DFT results

Within MACE-MPA-0 (machine-learned potential), monoclinic Ag3AsS2Te2 in C2 is found to have a mean atomic volume of 27.4 Å^3/atom.

triclinic AuInTe2 in P1 was studied in r2SCAN+SOC, where its effective mass of electrons equals 0.40 m_0.

trigonal CaInAlCl6 in P312 was studied in DFT-LDA, where its mean atomic volume equals 26.6 Å^3/atom.

Within DFT-LDA, L12 ZrIr3 in Pm-3m (remark: without LO-TO splitting) is found to have a highest optical phonon frequency at Γ of 215 1/cm.